Simulation summary

At the r2SCAN+D3(BJ) level, C6H3F3 (No. 15) (at a pressure of 6 GPa) shows a lowest optical phonon at the zone centre (negative if imaginary) of 55.55 cm⁻¹.